Computed values

Meep, on r2SCAN run on YRhSn (P-62m, no. 189) finished: wire-grid extinction ratio at 193 nm = 16.8 dB, wire-grid transmittance at 193 nm = 29 %
Meep, on r2SCAN+rVV10 run on PmHg2Te (Cmcm, no. 63) finished: wire-grid extinction ratio at 193 nm = 13.2 dB, wire-grid transmittance at 193 nm = 26 %
Meep, on r2SCAN+D4 run on anti-CdI2-type Ti2O (P-3m1) finished: wire-grid extinction ratio at 193 nm = 6.1 dB, wire-grid transmittance at 193 nm = 21 %
Meep, on r2SCAN+rVV10 run on Bi4Te3 (R-3m, no. 166) finished: wire-grid extinction ratio at 193 nm = 9.5 dB, wire-grid transmittance at 193 nm = 23 %
Meep, on r2SCAN run on Co6Si2B (P-62m, no. 189) finished: wire-grid extinction ratio at 193 nm = 27.7 dB, wire-grid transmittance at 193 nm = 28 %
Meep, on r2SCAN run on YPd2Ga (Pnma, no. 62) finished: wire-grid extinction ratio at 193 nm = 15.3 dB, wire-grid transmittance at 193 nm = 26 %
Meep, on r2SCAN with the gap of HSE06 run on Gd2HfO5 (Cmcm, no. 63) finished: wire-grid extinction ratio at 193 nm = 5.9 dB, wire-grid transmittance at 193 nm = 62 %
Meep, on r2SCAN run on La6Mg23P (Fm-3m, no. 225) finished: wire-grid extinction ratio at 193 nm = 0.2 dB, wire-grid transmittance at 193 nm = 22 %